rev-vdW-DF2 predicts that the reaction Sc(acac)3* → Sc(CH3C(O)CHC(CH2)O)(acac)2* + H* on Al/Sc-terminated Al3Sc(111) precovered with 1.5 acac per nm² (2.03 nm² cell, acac: acetylacetonate) (remark: this method missed its lab check on clean surfaces' barriers; the barrier may be too high, as the path starts above the reactants' lowest state; the layer rearranges into a higher form than its reference, and a lower one may exist) has an intrinsic activation energy of the surface step, from the adsorbed reactant of 1.06 eV and a transition-state energy relative to the gas-phase reactant of -1.37 eV.
rev-vdW-DF2 gives the reaction HCHO* → CH2* + O* on Rh(111) precovered with 9.9 CO per nm² (1.01 nm² cell) (remark: this method missed its lab check on clean surfaces' barriers) an intrinsic activation energy of the surface step, from the adsorbed reactant of 1.50 eV, a reverse activation barrier from the separately adsorbed products of 1.13 eV, a transition-state energy relative to the gas-phase reactant of 0.72 eV and a TS energy shift, covered minus clean surface, gas-referenced of 0.75 eV.